Calculated properties

| compound | system | functional | Si-Ge distance at the transition state (a bond that the reaction forms) [Å] | Cl-Ge distance at the transition state (a bond that the reaction forms) [Å] | Si-Cl distance at the transition state (a bond that the reaction breaks) [Å] | lower bound on the transition state's imaginary frequency [cm-1] |
|---|---|---|---|---|---|---|
| otherwise H-terminated Ge(110) | reaction Si2Cl6(g) → Si2Cl5* + Cl* (dissociative adsorption) at two bonded surface atoms (bare Ge and bare Ge), surface supercell of 1.36 nm² | r2SCAN+rVV10 | 3.04 | 2.66 | 2.18 | 91 |